{"formula": "chlorine atom replacing rhodium at the Σ3 [1-10](112) symmetric tilt grain boundary in RhAl of CsCl type", "case": "Rh substitutional site, 0.8 Å off the boundary plane, 1 solute/0.87 nm²", "xc": "r²SCAN", "remark": "not checked against measurements", "solute segregation energy, referenced to a substitutional site in bulk RhAl (negative values favour segregation) [eV]": -1.48}